First-principles data

Within rev-vdW-DF2 on r2SCAN+rVV10 geometries, the reaction Ge-O + H2O → Ge-OH + H-O of one molecule with one Ge-O bond in amorphous GeO2 (at one 1.75 Å bond picked as typical, with the attacked Ge bonded to 4 O, and the leaving O to 2 Ge at an angle of 132° to the bond) (remark: not checked against measurements; a learned potential made the glass; other bonds change too) is found to have an insertion energy of the intact molecule from the gas phase to a site beside the bond in the empty glass of -0.53 eV.
Within PBE0-D3(BJ) on r2SCAN+rVV10 geometries, the reaction Si-CH3 + H2O → Si-OH + CH4 of one molecule with one Si-CH3 bond in organosilicate glass (SiCOH) with CH3/Si = 1 (Si₂₂C₂₂O₃₃H₆₆ model) (attack at the Si of one SiO3C1 unit, 1.83 Å bond picked for low final-state energy, leaving C attached to 3 H and 1 Si at 108°, 111° and 113° to this bond) (remark: not checked against measurements; the glass is a bond-switching model) is found to have an insertion energy of the intact molecule from the gas phase to a site beside the bond in the empty glass of -0.05 eV.
Within r2SCAN+rVV10, the reaction Si-C + HCl → Si-Cl + H-C of one molecule with one Si-C bond in amorphous hydrogenated silicon carbonitride (a-SiCN:H) containing 39 at.% hydrogen (Si₃₆N₂₂C₂₈H₅₄ model) (one bond chosen for a low TS, 1.92 Å long, coordination 2 N + 2 C at the attacked Si and 1 H + 3 Si at the leaving C, angles to the bond at that C 93°, 102°, 146°) (remark: not checked against measurements; the glass is a bond-switching model) is found to have an insertion energy of the intact molecule from the gas phase to a site beside the bond in the empty glass of -0.36 eV.
The reaction Si-O + HF → Si-F + H-O of one molecule with one Si-O bond in Si₂₈B₆P₄O₇₅ glass (a borophosphosilicate with Si, B and P in the atomic proportions 14:3:2) (for one representative 1.61 Å Si–O bond, attacked Si coordinated by 4 O, leaving O by 2 Si, Si–O–Si angle 150°) was studied in rev-vdW-DF2 on r2SCAN+rVV10 geometries (remark: not checked against measurements; the glass is a bond-switching model), where its insertion energy of the intact molecule from the gas phase to a site beside the bond in the empty glass equals -0.38 eV.
The reaction Si-C + HF → Si-F + H-C of one molecule with one Si-C bond in hydrogenated amorphous silicon carbide (SiC:H) with 42% H (modelled as Si40C44H60) (at one 1.89 Å bond picked as typical, with the attacked Si bonded to 4 C, and the leaving C to 2 H and 2 Si at angles of 105°, 107° and 115° to the bond) was studied in r2SCAN+rVV10 (remark: not checked against measurements; the glass is a bond-switching model), where its insertion energy of the intact molecule from the gas phase to a site beside the bond in the empty glass equals -0.34 eV.
The reaction Al-O + H2S → Al-SH + H-O of one molecule with one Al-O bond in Al₂O₃ in non-crystalline form (for cleavage of one 1.88 Å bond chosen for its low transition- and final-state energies, with attack on Al bound to 5 O and the leaving O bridging 3 Al at 94° and 131° to the cleaved bond) was studied in PBE0-D3(BJ) on r2SCAN+rVV10 geometries (remark: not checked against measurements; a learned potential made the glass; other bonds change too; the search is unsure in glasses with a metal), where its insertion energy of the intact molecule from the gas phase to a site beside the bond in the empty glass equals 0.25 eV.
Within r2SCAN+rVV10, the reaction Si-O + HF → Si-F + H-O of one molecule with one Si-O bond in fluorinated silica glass (SiOF) at 7 at.% F (simulated as Si₃₆F₈O₆₈) (for one representative 1.62 Å Si–O bond, attacked Si coordinated by 4 O, leaving O by 2 Si, Si–O–Si angle 142°) (remark: not checked against measurements; the glass is a bond-switching model) is found to have an insertion energy of the intact molecule from the gas phase to a site beside the bond in the empty glass of -0.50 eV.
Within r2SCAN+rVV10, the reaction Si-H + HF → Si-F + H2 of one molecule with one Si-H bond in hydrogenated amorphous silicon carbonitride (SiCN:H) with 21% H (modelled as Si46N32C26H28) (at one 1.49 Å bond picked for a low transition state, with the attacked Si bonded to 1 H, 1 N and 2 C, and the leaving H to 1 Si) (remark: not checked against measurements; the glass is a bond-switching model; other bonds change too; this glass's gap and easiest reactions may be those of defects) is found to have an insertion energy of the intact molecule from the gas phase to a site beside the bond in the empty glass of -0.45 eV.